Within r²SCAN+U, Rb4CuHg3F12 in No. 139 is found to have a magnetisation of 0.033 T. NbSeI in No. 160 was studied in r²SCAN+rVV10, where its magnetisation equals 0.073 T.